First-principles data

Within HSEsol, CrN6NbRu4 (space group #164) is found to have a computed bandgap of 0.0 eV.